First-principles data

| formula | space group | case | functional | remark | result |
|---|---|---|---|---|---|
| MnFeNi<sub>2</sub> | Pmmm | (110) slab, 6.3 Å film | optB88-vdW | - | density of electronic states g(E) within roughly 0.2 eV on either side of the Fermi level 0.899 states/eV per atom; spin polarisation near the Fermi level -64.32 %; maximum atom-resolved spin moment 3.876 Bohr magnetons |
| In<sub>2</sub>Ga<sub>3</sub>PAs<sub>4</sub> | Cm | substitutional Sn impurity at the Ga site (SnGa) (site 2 of 3), 1 in 9 | LDA | doubtful: it includes the strain energy of another functional's geometry | substitutional energy 0.95 eV |